Task: estimate the r2SCAN+rVV10 result for ordered K0.125Na0.875CO2 [P1].
Answer: compression modulus 40 GPa

Q: What does r²SCAN give for BaSr(O2)2 [C2/m]?
A: The ρ is 5.24 g/cm³, the decomposition energy (negative if stable) is 14 meV atom⁻¹ and the atomization energy per atom is 4.61 eV per atom.

Q: What does r²SCAN give for Co3In6Te [I4/mmm]?
A: The magnetization M is 0.00 μB per atom.

Task: estimate the r2SCAN+U+rVV10 result for TlNi2GeO7As [R-3].
Answer: shear modulus G 29 GPa and Young modulus 76 GPa

Task: estimate the r²SCAN result for YSc4N5 [R-3m].
Answer: magnetization M 0.00 μB per atom

Task: estimate the DFT-LDA result for Ni2PtSi6 [Immm].
Answer: formation energy -0.46 eV per atom

Q: What does HSE give for Y2KPS2 [P-3m1]?
A: The theoretical lowest direct bandgap is 2.48 eV and the theoretical band gap in the presence of spin-orbit coupling is 1.50 eV.

Task: estimate the r2SCAN+rVV10 result for KLiAgSbSe4 [I-4].
Answer: ρ 4.49 g/cm³, decomposition energy (negative if stable) 18 meV atom⁻¹ and atomization energy per atom 3.10 eV per atom

Q: What does r2SCAN+U give for CuTa12Mo11O48 [P1]?
A: The magnetization M is 0.01 μB per atom.

Q: What does GGA-PBEsol give for LaZr4C2N3 [R-3m]?
A: The cell volume per atom is 13.1 Å³/atom.

Task: estimate the r²SCAN result for Pd13MgCa2Si2 [P4mm].
Answer: formation energy -0.59 eV per atom

Task: estimate the r2SCAN+rVV10 result for the (001) surface of Nb2Pt9B4 [P4/mmm].
Answer: specific surface energy 1.29 J/m^2